Simulation summary

| Compound | Space group | Functional | Result |
|---|---|---|---|
| LiCr2F6 | Pc | r²SCAN+U | VB effective density of states at 300 K 2.3e+21 per cm³; separation of the two highest valence bands in the VBM spin channel 0.00 eV |
| Sc3NpS6 | P2_1/m | r2SCAN meta-GGA | VB effective density of states at 300 K 4.6e+19 per cm³; separation of the two highest valence bands in the VBM spin channel 0.04 eV; E_VBM − E_VBM(opposite spin) 0.73 eV |
| Cs2LiAmBr6 | Fm-3m | r²SCAN+rVV10 | VB effective density of states at 300 K 3.6e+20 per cm³; separation of the two highest valence bands in the VBM spin channel 0.00 eV; E_VBM − E_VBM(opposite spin) 0.89 eV |
| K3NpPu3Te8 | R-3m | r²SCAN+rVV10 | VB effective density of states at 300 K 2e+20 per cm³; separation of the two highest valence bands in the VBM spin channel 0.00 eV; E_VBM − E_VBM(opposite spin) 0.59 eV |
| NdDyCr2O8 | F222 | r²SCAN+U | VB effective density of states at 300 K 6.5e+20 per cm³; separation of the two highest valence bands in the VBM spin channel 0.01 eV; E_VBM − E_VBM(opposite spin) 2.13 eV |
| RbCuAuBr6 | P1 | r²SCAN+rVV10 | VB effective density of states at 300 K 2.3e+20 per cm³; separation of the two highest valence bands in the VBM spin channel 0.18 eV; E_VBM − E_VBM(opposite spin) 0.14 eV |
| Rb2FePu3O12 | C2/m | r2SCAN meta-GGA | VB effective density of states at 300 K 4.2e+20 per cm³; separation of the two highest valence bands in the VBM spin channel 0.04 eV; E_VBM − E_VBM(opposite spin) 0.71 eV |
| Rb2NaPu3O12 | R-3m | r2SCAN meta-GGA | VB effective density of states at 300 K 5.5e+20 per cm³; separation of the two highest valence bands in the VBM spin channel 0.13 eV; E_VBM − E_VBM(opposite spin) 0.09 eV |
| LiCuNiF6 | P4_2nm | r²SCAN+U | VB effective density of states at 300 K 3.3e+21 per cm³; separation of the two highest valence bands in the VBM spin channel 0.00 eV; E_VBM − E_VBM(opposite spin) 0.02 eV |
| O3-type sodium thiochromite | - | r2SCAN meta-GGA | VB effective density of states at 300 K 7.5e+20 per cm³; separation of the two highest valence bands in the VBM spin channel 0.00 eV; E_VBM − E_VBM(opposite spin) 0.11 eV |
| AmGe2VO7 | C2 | r²SCAN+U | VB effective density of states at 300 K 5.4e+20 per cm³; separation of the two highest valence bands in the VBM spin channel 0.23 eV; E_VBM − E_VBM(opposite spin) 2.38 eV |
| Na3PaNp2N6 | C2/m | r2SCAN meta-GGA | VB effective density of states at 300 K 2.8e+20 per cm³; separation of the two highest valence bands in the VBM spin channel 0.01 eV; E_VBM − E_VBM(opposite spin) 0.39 eV |
| ZnVO3 | P-1 | r²SCAN+U | VB effective density of states at 300 K 7.1e+20 per cm³; separation of the two highest valence bands in the VBM spin channel 0.06 eV; E_VBM − E_VBM(opposite spin) 1.44 eV |
| BiMn2InO6 | R3 | r²SCAN+U | VB effective density of states at 300 K 6.1e+19 per cm³; separation of the two highest valence bands in the VBM spin channel 0.17 eV; E_VBM − E_VBM(opposite spin) 0.94 eV |
| CrSbSe | P2_13 | r2SCAN meta-GGA | VB effective density of states at 300 K 8.5e+19 per cm³; separation of the two highest valence bands in the VBM spin channel 0.15 eV; E_VBM − E_VBM(opposite spin) 0.12 eV |
| SrNpTaO6 | P-31c | r2SCAN meta-GGA | VB effective density of states at 300 K 9.1e+20 per cm³; separation of the two highest valence bands in the VBM spin channel 0.00 eV; E_VBM − E_VBM(opposite spin) 1.92 eV |